Computed values

With GGA-PBE, we obtain for cubic AuMnSi [F-43m] a lowest optical phonon at the zone centre (negative if imaginary) of 196.0 cm⁻¹. Calculations on SiC [R-3m] (+1.6% uniaxial strain along [11-20], other dimensions held) with SevenNet-l3i5 (machine-learned potential) yield a lowest optical phonon at the zone centre (negative if imaginary) of 233.6 cm⁻¹. With GGA-PBEsol, we obtain for trigonal In2AlN2As [P3m1] a lowest optical phonon at the zone centre (negative if imaginary) of 24.36 cm⁻¹. Calculations on hexagonal WS2 [P63/mmc] (+3% biaxial strain in the (0001) plane) with PBE+D3(BJ) yield a lowest optical phonon at the zone centre (negative if imaginary) of 27.26 cm⁻¹ and a mean electronic relative permittivity of 12.05. Measurements on unstrained WS2 (3R, R3m) find an electronic permittivity of 6.8 (along c, 77 K, derived from reflectance at 0.83 um, liquid-nitrogen temperature). With optB88-vdW, we obtain for orthorhombic GaAlAsSb [Pmm2] a lowest optical phonon at the zone centre (negative if imaginary) of 81.72 cm⁻¹. Calculations on In2PAs [P-4m2] (+4.5% uniaxial strain along [001]) with PET-OMAD-S (machine-learned potential) yield a lowest optical phonon at the zone centre (negative if imaginary) of 61.38 cm⁻¹. With SevenNet-l3i5+D3(BJ) (machine-learned potential), we obtain for monoclinic GaIn2Sb3 [Cc] a lowest optical phonon at the zone centre (negative if imaginary) of 27.43 cm⁻¹. With PET-OMat-S (machine-learned potential), we obtain for SiGe [P-3m1] (+1.2% biaxial strain in the (0001) plane) a lowest optical phonon at the zone centre (negative if imaginary) of 57.46 cm⁻¹. Calculations on SrCaO2 [R-3m] with GGA-PBE yield a lowest optical phonon at the zone centre (negative if imaginary) of 129.2 cm⁻¹. With GFN1-xTB (tight binding), we obtain for monoclinic Ga6P4SbAs [Cm] (on the lattice of In6P4SbAs) a lowest optical phonon at the zone centre (negative if imaginary) of 62.64 cm⁻¹. Calculations on Bi3N5 [Imm2] with PET-OMat-S (machine-learned potential) yield a lowest optical phonon at the zone centre (negative if imaginary) of 66.56 cm⁻¹. Calculations on orthorhombic NiSi [Pmmn] (at 8 GPa) with GFN1-xTB (tight binding) (remark: doubtful: it relaxed to a cell whose proportions differ from the given one's by over 8%) yield a lowest optical phonon at the zone centre (negative if imaginary) of 97.17 cm⁻¹. Calculations on BaSrTiNbO6 [F-43m] with SevenNet-0 (machine-learned potential) yield a lowest optical phonon at the zone centre (negative if imaginary) of 46.34 cm⁻¹. With GGA-PBEsol, we obtain for orthorhombic InGaS2 [Pmn21] (on the lattice of InGaSe2) a lowest optical phonon at the zone centre (negative if imaginary) of 54.16 cm⁻¹, a mean electronic relative permittivity of 9.445 and a long-wavelength refractive index (mean over directions) of 3.073. Calculations on hexagonal Rh [P63/mmc] with GGA-PBEsol yield a lowest optical phonon at the zone centre (negative if imaginary) of 95.14 cm⁻¹. With PET-OMAD-S (machine-learned potential), we obtain for wurtzite InAs [P63mc] (-4.5% biaxial strain in the (0001) plane) a lowest optical phonon at the zone centre (negative if imaginary) of 32.99 cm⁻¹. Calculations on a sheet of NbSe2 with PET-OMat-S (machine-learned potential) yield a lowest optical phonon at the zone centre (negative if imaginary) of 124.0 cm⁻¹. With PET-MAD-S 1.6+D3(BJ) (machine-learned potential), we obtain for 1T-HfSe2 [P-3m1] (-3% biaxial strain in the (0001) plane, other dimensions held) a lowest optical phonon at the zone centre (negative if imaginary) of 114.0 cm⁻¹. Calculations on IrCuAl [P3m1] (at 9 GPa) with r²SCAN yield a lowest optical phonon at the zone centre (negative if imaginary) of 103.4 cm⁻¹. With SevenNet-l3i5 (machine-learned potential), we obtain for orthorhombic LiAlTi2O6 [Pmm2] a lowest optical phonon at the zone centre (negative if imaginary) of -43.66 cm⁻¹. With WC, we obtain for trigonal CaMg2PBi [P3m1] a lowest optical phonon at the zone centre (negative if imaginary) of 104.6 cm⁻¹. With Stillinger-Weber (force field), we obtain for wurtzite CdSe [P63mc] (-1% uniaxial strain along [0001]) a lowest optical phonon at the zone centre (negative if imaginary) of 74.14 cm⁻¹. Calculations on orthorhombic In2Ga2SeTe3 [Fmm2] with MACE-MPA-0 (machine-learned potential) yield a lowest optical phonon at the zone centre (negative if imaginary) of -52.91 cm⁻¹. Calculations on fluorite-type PtGa2 [Fm-3m] (+1.6% biaxial strain in the (001) plane) with GGA-PBE yield a lowest optical phonon at the zone centre (negative if imaginary) of 147.9 cm⁻¹.